Simulation summary

At the HSE06 level, AgCuGePbS3Se (P1, triclinic) shows a ΔEf of -0.4 eV/atom. According to r²SCAN+D3(BJ)-ATM, SrLa2ZnO5 (strontium lanthanum zinc oxide) (I4/mcm, tetragonal) has a ΔEf of -3.1 eV/atom.